CrKS3 (Immm) was studied in r2SCAN+rVV10, where its electron density of states mass equals 7.2 m_e, its effective density of conduction states at 300 K equals 4.9e+20 per cm³, its distance to the next conduction band equals 0.18 eV, its hole mass equals 4.4 m_e, its hole density of states mass equals 9.4 m_e and its effective density of valence states at 300 K equals 7.2e+20 per cm³.